DFT results

AlSr$_{3}$As$_{3}$ in Cmce, orthorhombic by r²SCAN+rVV10 → net magnetic moment μ 0.0 μ_B/atom
Ba12Pt5Ag in C2/m by r²SCAN+rVV10 → net magnetic moment μ 0.0 μ_B/atom
SrWN3 in P1 by DFT-r2SCAN → net magnetic moment μ 0.0 μ_B/atom
GaNb$_{4}$C$_{2}$ in Cmcm, orthorhombic by DFT-r2SCAN → net magnetic moment μ 0.0 μ_B/atom
AlInZnO$_{4}$ in Cmcm, orthorhombic by DFT-r2SCAN → net magnetic moment μ 0.0 μ_B/atom
monoclinic CuF$_{2}$ by r²SCAN+U → net magnetic moment μ 0.0 μ_B/atom
Ca$_{3}$N$_{2}$ in R-3c, rhombohedral by rev-vdW-DF2 → net magnetic moment μ 0.0 μ_B/atom
Y3MnO7 in C2221 by DFT-r2SCAN → net magnetic moment μ 0.0 μ_B/atom
AgPd$_{2}$Ca$_{2}$ in Immm, orthorhombic by DFT-r2SCAN → net magnetic moment μ 0.0 μ_B/atom
InSbTe3 in Cmc21 by r²SCAN+rVV10 → net magnetic moment μ 0.0 μ_B/atom
AgSrAs in P6$_{3}$/mmc, hexagonal by DFT-r2SCAN → net magnetic moment μ 0.0 μ_B/atom
CoMn$_{3}$Si$_{4}$ in R3, rhombohedral by OFR2 (remark: the magnetic order is undecided) → net magnetic moment μ 0.0 μ_B/atom
GdCa$_{3}$Te$_{4}$ in Pmmm, orthorhombic by DFT-r2SCAN (remark: the magnetic order is undecided) → net magnetic moment μ 0.0 μ_B/atom
GaSr$_{3}$N$_{3}$ in P6$_{3}$/m, hexagonal by r²SCAN+rVV10 → net magnetic moment μ 0.0 μ_B/atom
RhZrP in Pnma, orthorhombic by DFT-r2SCAN → net magnetic moment μ 0.0 μ_B/atom
GaCu$_{3}$S$_{4}$ in I-42m, tetragonal by DFT-r2SCAN → net magnetic moment μ 0.0 μ_B/atom
HgPo in Fm-3m, cubic by r²SCAN+rVV10 → net magnetic moment μ 0.0 μ_B/atom
ordered ThGe$_{0.5}$Si$_{0.5}$ in Pmc2$_{1}$, orthorhombic by DFT-r2SCAN → net magnetic moment μ 0.0 μ_B/atom
ordered In$_{0.25}$Al$_{0.75}$As in P-43m, cubic by r²SCANh → net magnetic moment μ 0.0 μ_B/atom
PdAgNaSe$_{2}$ in Cmc2$_{1}$, orthorhombic by DFT-r2SCAN → net magnetic moment μ 0.0 μ_B/atom
HgMgSi$_{2}$P$_{4}$ in I-4, tetragonal by r²SCAN+rVV10 → net magnetic moment μ 0.0 μ_B/atom
Pt$_{3}$CaGe in P4/nmm, tetragonal by r²SCAN+rVV10 → net magnetic moment μ 0.0 μ_B/atom
Ta$_{3}$C$_{2}$O in C2/m, monoclinic by DFT-r2SCAN → net magnetic moment μ 0.0 μ_B/atom
Bi$_{3}$Sr$_{3}$Ba$_{2}$ in P6$_{3}$/mcm, hexagonal by DFT-r2SCAN (remark: the magnetic order is undecided) → net magnetic moment μ 0.1 μ_B/atom